Formula  Symmetry  System  Theory  Remark  Result
Zr2CaBaO6  Imm2, no. 44  +3% shear strain between [001] and [010]  DFT (PBEsol)  -  energy relative to the unstrained cell 3.235 meV/atom; shear stress 2.476 GPa
TiZr2SSe5  Cm, no. 8  +2% uniaxial strain along [010]  r²SCAN+D3(BJ)  -  energy relative to the unstrained cell 3.221 meV/atom; uniaxial stress, positive in tension 2.209 GPa
Sn2GeSi  P-4m2, no. 115  -0.5% biaxial strain in the (001) plane  PBE+D3  -  energy relative to the unstrained cell 0.374 meV/atom; mean in-plane stress, positive in tension -0.434 GPa
ZrS2  P-3m1, no. 164  -0.75% biaxial strain in the (0001) plane  r2SCAN meta-GGA  doubtful: it includes the strain energy of another functional's geometry  energy relative to the unstrained cell 7.475 meV/atom
Mg4TeO7  F-43m, no. 216  -2.4% biaxial strain in the (001) plane  PET-OMat-S (machine-learned potential)  -  energy relative to the unstrained cell 5.570 meV/atom; mean in-plane stress, positive in tension -2.827 GPa
LiMg7  P-6m2, no. 187  -1.5% biaxial strain in the (0001) plane  PET-MAD-S 1.6 (machine-learned potential)  -  energy relative to the unstrained cell 2.846 meV/atom; mean in-plane stress, positive in tension -1.400 GPa
TaWSe4  -  sheet, +2.4% uniaxial strain along a shortest lattice vector  MACE-MPA-0 (machine-learned potential)  -  energy relative to the unstrained cell 4.646 meV/atom; uniaxial stress, positive in tension 1.903 N/m
Cs4HfSnCl12  R-3m  -1.5% biaxial strain in the (10-10) plane  DFT (PBEsol)  -  energy relative to the unstrained cell 1.275 meV/atom; mean in-plane stress, positive in tension -0.370 GPa